DFT results

*CCHCHCHCCH₂CH₂CO → *CCHCHCHCCHCH₂CO + *H over Rh(111)
functional: rev-vdW-DF2
C-H distance in the transition state (breaking bond): 1.43 Å
magnitude of the transition state's imaginary frequency (rigid slab): 761 cm-1
net Bader charge on the adsorbate in the transition state: -0.87 e
zero-point correction to the forward barrier: -0.18 eV

cyclo[C(C(CH₂)₂)CH(O)CHC(C)CHCH](ads) + O(ads) → cyclo[C(C(CH)(CH₂))CH(O)CHC(C)CHCH](ads) + OH(ads) on Ru(0001)
functional: rev-vdW-DF2
C-H distance in the transition state (breaking bond): 1.50 Å
H-O distance in the transition state (forming bond): 1.25 Å
magnitude of the transition state's imaginary frequency (rigid slab): 1573 cm-1
net Bader charge on the adsorbate in the transition state: -2.23 e
zero-point correction to the forward barrier: -0.19 eV

reaction Mo((CH3)3CN)2(N(CH3)2)2* + O* → Mo((CH3)3CN)2(CH3NCH2)(N(CH3)2)* + OH* on Mo(110) precovered with 4.6 O per nm², cell cross-section 1.75 nm^2
functional: rev-vdW-DF2
C-H distance in the transition state (breaking bond): 1.51 Å
H-O distance in the transition state (forming bond): 1.21 Å
magnitude of the transition state's imaginary frequency (rigid slab): 1342 cm-1
net Bader charge on the adsorbate in the transition state: -2.34 e
zero-point correction to the forward barrier: -0.16 eV

reaction Ir(CH₂CHCH₂)* + O* → Ir(CH₂CHCH)* + OH* on the Ir(211) surface
functional: rev-vdW-DF2
C-H distance in the transition state (breaking bond): 1.36 Å
H-O distance in the transition state (forming bond): 1.24 Å
magnitude of the transition state's imaginary frequency (rigid slab): 1418 cm-1
net Bader charge on the adsorbate in the transition state: -0.58 e
zero-point correction to the forward barrier: -0.15 eV

*CH₃C(CH₂)O → *CH₃C(CH)O + *H over Cu(111)
functional: rev-vdW-DF2
C-H distance in the transition state (breaking bond): 1.77 Å
magnitude of the transition state's imaginary frequency (rigid slab): 993 cm-1
net Bader charge on the adsorbate in the transition state: -0.78 e
zero-point correction to the forward barrier: -0.17 eV